DFT results

Task: estimate the r²SCAN+rVV10 result for Pm3̄m LuPd (100)/Fm3̄m CaO (100) (remark: this method failed a lab check: work of separation).
Answer: work of separation per unit area 1.64 J/m^2

Q: What does r²SCAN+rVV10 give for the BaO-terminated BaZrO₃ (001)/TiAl (101) interface (remark: this method failed a lab check: a work of adhesion's change between two substrates)?
A: The interface separation energy is 0.900 J/m^2, the work of adhesion (capped at twice the metal surface energy) is 0.900 J/m^2 and the equilibrium wetting angle θ_eq is 124 °.

Q: What does r²SCAN+rVV10 give for Fm3̄m Co (100)/Fm3̄m ScS (100)?
A: The work of separation per unit area is 1.95 J/m^2, the shortest interatomic distance across the interface is 2.21 Å and the work function of Co minus that of ScS is 1.73 eV.

Q: What does r²SCAN+rVV10 give for P6₃/mmc LaSeF (101̄4)/I4̄2m Cu₂CdSiTe₄ (001)?
A: The work of separation per unit area is 0.491 J/m^2, the shortest interatomic distance across the interface is 2.31 Å and the dipole potential step across the interface is -0.243 eV.

Q: What does r²SCAN+rVV10 give for I4/mmm MoSi₂ (001)/Cmcm CaSO₄ (010) (remark: this method failed a lab check: work of separation)?
A: The work of separation per unit area is 0.382 J/m^2.

Task: estimate the r²SCAN+rVV10 result for I4̄2d CuGaSe₂ (101)/R3m BaTiO₃ (112̄0), coincidence cell 2.
Answer: work of separation per unit area 0.715 J/m^2, shortest interatomic distance across the interface 1.87 Å and dipole potential step across the interface 0.968 eV

Q: What does r²SCAN+rVV10 give for P4̄m2 InGaAs₂ (100) [zincblende (110)]/P4/nmm LiOH (001)?
A: The work of separation per unit area is 0.219 J/m^2, the shortest interatomic distance across the interface is 2.45 Å and the dipole potential step across the interface is 0.617 eV.

Task: estimate the r²SCAN+rVV10 result for P-3m1 Ba3MgNb2O9(10-12) on I-42d CuInS2(101).
Answer: work of separation per unit area 1.11 J/m^2, shortest interatomic distance across the interface 2.11 Å and dipole potential step across the interface -1.24 eV

Task: estimate the r²SCAN+rVV10 result for C2/m Sb₂AsS₂ (201̄)/I4/mcm TlInSe₂ (211).
Answer: work of separation per unit area 0.403 J/m^2, shortest interatomic distance across the interface 2.79 Å and dipole potential step across the interface -0.313 eV

Task: estimate the r²SCAN+rVV10 result for Fm3̄m SnTe (100)/I4/mmm Cs₂HgO₂ (001).
Answer: work of separation per unit area 0.253 J/m^2, shortest interatomic distance across the interface 4.10 Å and dipole potential step across the interface 0.981 eV

Task: estimate the r²SCAN+rVV10 result for P4₂/mnm GeO₂ (100)/C2/c Bi₂Se₃O₁₀ (111̄).
Answer: work of separation per unit area 0.610 J/m^2, shortest interatomic distance across the interface 1.97 Å and dipole potential step across the interface 0.896 eV

Task: estimate the r²SCAN+rVV10 result for Fm-3m Al(111) on Fm-3m Rb2Se(111) (remark: this method failed a lab check: work of separation).
Answer: work of separation per unit area 0.317 J/m^2

Q: What does r²SCAN+rVV10 give for Pm3̄m Ba₃SnO (110)/P6̄m2 MoP (101̄1)?
A: The work of separation per unit area is 1.28 J/m^2, the shortest interatomic distance across the interface is 3.04 Å and the work function of Ba₃SnO minus that of MoP is -2.54 eV.

Task: estimate the r²SCAN+rVV10 result for Fm3̄m PbTe (100)/P4₂/mnm ZnSb₂O₆ (100).
Answer: work of separation per unit area 0.732 J/m^2, shortest interatomic distance across the interface 2.35 Å and dipole potential step across the interface -1.50 eV

Q: What does r²SCAN+rVV10 give for Pm3̄m FeCo (110)/R3̄m LiPb (011̄2)?
A: The work of separation per unit area is 2.09 J/m^2, the shortest interatomic distance across the interface is 2.53 Å and the work function of FeCo minus that of LiPb is 1.11 eV.

Task: estimate the r²SCAN+rVV10 result for Fm3̄m Pd (100)/Pm3̄m ScPd₃ (100), coincidence cell 4.
Answer: work of separation per unit area 3.86 J/m^2, shortest interatomic distance across the interface 2.47 Å and work function of Pd minus that of ScPd₃ 1.02 eV

Q: What does r²SCAN+rVV10 give for Pnma Sb2Se3(100) on Pm-3m BaSnO3(110)?
A: The work of separation per unit area is 0.706 J/m^2, the shortest interatomic distance across the interface is 2.17 Å and the dipole potential step across the interface is 0.0778 eV.

Task: estimate the r²SCAN+rVV10 result for P4mm BaTiO₃ (110)/P4₂/mnm MnF₂ (100).
Answer: work of separation per unit area 1.38 J/m^2, shortest interatomic distance across the interface 1.98 Å and dipole potential step across the interface -1.21 eV

Q: What does r²SCAN+rVV10 give for Fm-3m InTe(100) on P63/mmc BaAgP(10-10) (remark: this method failed a lab check: work of separation)?
A: The work of separation per unit area is 0.807 J/m^2.

Task: estimate the r²SCAN+rVV10 result for I4₁md NbP (103)/Im3̄m W (110).
Answer: work of separation per unit area 4.49 J/m^2, shortest interatomic distance across the interface 2.37 Å and work function of NbP minus that of W 0.0225 eV

Task: estimate the r²SCAN+rVV10 result for R3̄m Sr₃P₂O₈ (011̄2)/P6₃mc AlN (112̄0).
Answer: work of separation per unit area 1.13 J/m^2, shortest interatomic distance across the interface 1.87 Å and dipole potential step across the interface -1.44 eV

Task: estimate the r²SCAN+rVV10 result for Fm3̄m CaF₂ (111)/I4/mcm CsN₃ (100).
Answer: work of separation per unit area 0.341 J/m^2, shortest interatomic distance across the interface 2.55 Å and dipole potential step across the interface 0.547 eV

Q: What does r²SCAN+rVV10 give for P6₃/mmc MoS₂ (0001)/Pm3̄m CsPbF₃ (110)?
A: The work of separation per unit area is 0.269 J/m^2, the shortest interatomic distance across the interface is 3.07 Å and the dipole potential step across the interface is 0.0447 eV.

Q: What does r²SCAN+rVV10 give for P6₃/mmc GaSe (0001)/R3̄ MgTiO₃ (0001)?
A: The work of separation per unit area is 0.369 J/m^2, the shortest interatomic distance across the interface is 2.85 Å and the dipole potential step across the interface is 0.201 eV.

Q: What does r²SCAN+rVV10 give for I4/mmm In (001)/P4₂/mmc PtS (101) (remark: this method failed a lab check: work of separation)?
A: The work of separation per unit area is 1.53 J/m^2.

Q: What does r²SCAN+rVV10 give for Fm-3m Cu(100) on Pbca HfO2(010) (remark: this method failed a lab check: work of separation)?
A: The work of separation per unit area is 1.52 J/m^2.

Task: estimate the r²SCAN+rVV10 result for F-43m AlAs(110) on Cmcm InBr(110).
Answer: work of separation per unit area 0.620 J/m^2, shortest interatomic distance across the interface 2.36 Å and dipole potential step across the interface 1.07 eV

Task: estimate the r²SCAN+rVV10 result for P3̄m1 ZrS₂ (0001)/P4/nmm SnO (001).
Answer: work of separation per unit area 0.253 J/m^2, shortest interatomic distance across the interface 3.63 Å and dipole potential step across the interface 1.18 eV

Q: What does r²SCAN+rVV10 give for P-3m1 ZrS2(0001) on P-3m1 CaMg2Bi2(0001)?
A: The work of separation per unit area is 0.654 J/m^2, the shortest interatomic distance across the interface is 2.56 Å and the dipole potential step across the interface is 1.69 eV.

Task: estimate the r²SCAN+rVV10 result for F-43m BN(110) on P-4m2 InGaAs2(100) [zincblende (110)].
Answer: work of separation per unit area 0.262 J/m^2, shortest interatomic distance across the interface 3.08 Å and dipole potential step across the interface -0.0210 eV

Task: estimate the r²SCAN+rVV10 result for Pm3̄m TbZn (100)/Fm3̄m Cu (100), coincidence cell 3.
Answer: work of separation per unit area 3.42 J/m^2, shortest interatomic distance across the interface 2.42 Å and work function of TbZn minus that of Cu -0.282 eV

Q: What does r²SCAN+rVV10 give for Pnma SrCaSn(001) on P63mc CdSe(0001)A?
A: The work of separation per unit area is 1.12 J/m^2, the shortest interatomic distance across the interface is 2.76 Å and the dipole potential step across the interface is -1.11 eV.